Computed values

Sr₃IrZn in #59 / DFT-r2SCAN / ε″ (interband, 0.5 eV) 31 / ε″ (interband, 0.75 eV) 21 / ε″ (interband, 1 eV) 23 / ε″ (interband, 1.25 eV) 17 / ε″ (interband, 1.5 eV) 12 / ε″ (interband, 2 eV) 11
Ti2Ir5Si in Pbam / DFT-r2SCAN / ε″ (interband, 0.5 eV) 26 / ε″ (interband, 0.75 eV) 26 / ε″ (interband, 1 eV) 25 / ε″ (interband, 1.25 eV) 23 / ε″ (interband, 1.5 eV) 27 / ε″ (interband, 2 eV) 29
TiVGaN in P-3m1 / DFT-r2SCAN / ε″ (interband, 3 eV) 18 / ε″ (interband, 5 eV) 15
BaNiGe in #198 / DFT-r2SCAN / ε″ (interband, 0.5 eV) 25 / ε″ (interband, 0.75 eV) 29 / ε″ (interband, 1 eV) 29 / ε″ (interband, 1.25 eV) 22 / ε″ (interband, 1.5 eV) 15 / ε″ (interband, 2 eV) 23
ThCr2Si2-type PrNi₂As₂ / DFT-r2SCAN / ε″ (interband, 3 eV) 9.9 / ε″ (interband, 5 eV) 9.7
ScTaSbO₆ in #102 / DFT-r2SCAN / ε″ (interband, 3 eV) 0.99 / ε″ (interband, 5 eV) 1.6
La₂Pd₂Te in #127 / r²SCAN+rVV10 / ε″ (interband, 3 eV) 12 / ε″ (interband, 5 eV) 9.6
BaZnSi in #194 / DFT-r2SCAN / ε″ (interband, 0.5 eV) 13 / ε″ (interband, 0.75 eV) 8.5 / ε″ (interband, 1 eV) 6.1 / ε″ (interband, 1.25 eV) 18 / ε″ (interband, 1.5 eV) 18 / ε″ (interband, 2 eV) 10
La₂Pt₅Zn₃ in #72 / DFT-r2SCAN / ε″ (interband, 0.5 eV) 59 / ε″ (interband, 0.75 eV) 52 / ε″ (interband, 1 eV) 45 / ε″ (interband, 1.25 eV) 30 / ε″ (interband, 1.5 eV) 27 / ε″ (interband, 2 eV) 21
Ba₄Cu₃O₆Se in #229 / DFT-r2SCAN / ε″ (interband, 3 eV) 1.0 / ε″ (interband, 5 eV) 5.2
Sc₄BiPSe₂ in #10 / DFT-r2SCAN / ε″ (interband, 0.5 eV) 7.9 / ε″ (interband, 0.75 eV) 4.6 / ε″ (interband, 1 eV) 4.3 / ε″ (interband, 1.25 eV) 12 / ε″ (interband, 1.5 eV) 11 / ε″ (interband, 2 eV) 9.2
Hf₃Al₇ in #12 / DFT-r2SCAN / ε″ (interband, 0.5 eV) 50 / ε″ (interband, 0.75 eV) 41 / ε″ (interband, 1 eV) 38 / ε″ (interband, 1.25 eV) 32 / ε″ (interband, 1.5 eV) 27 / ε″ (interband, 2 eV) 25